N occupying the oxygen site in a-InGaZnO4, O site with d(O–Ga) = 2.02 Å and d(O–In) = 2.11, 2.16, 2.29 Å in the defect-free cell
functional: HSE06 (relaxed in HSE06)
remark: a learned potential made the glass; not checked against measurements, and a related check on crystals missed; the RPA puts such levels lower in energy; one site in one model; includes a lasting rearrangement of the glass
transition level below conduction band (+1/-1): 0.99 eV